{"compound": "MnCoB2", "space_group": "Pmc21", "system": "(0 1 0) face, 4.0 Å film", "method": "GGA-PBEsol", "D(E) averaged from about 0.2 eV below to about 0.2 eV above E_F [states/eV per atom]": 0.313, "maximum local spin moment [μB]": 3.017}
{"compound": "Nb3W4Mo4", "space_group": "C2/m", "system": "(1 1 0) face, 8.9 Å film", "method": "HSE06", "D(E) averaged from about 0.2 eV below to about 0.2 eV above E_F [states/eV per atom]": 0.578}
{"compound": "Ba3Sr2Ca", "space_group": "Cmmm", "system": "(1 0 0) face, 6.6 Å film", "method": "r²SCAN", "remark": "doubtful", "D(E) averaged from about 0.2 eV below to about 0.2 eV above E_F [states/eV per atom]": 1.262}
{"compound": "TaNbMo2", "space_group": "Cmm2", "method": "BEEF-vdW", "D(E) averaged from about 0.2 eV below to about 0.2 eV above E_F [states/eV per atom]": 0.706, "Fermi velocity averaged over the Fermi surface [10⁵ m/s]": 5.738}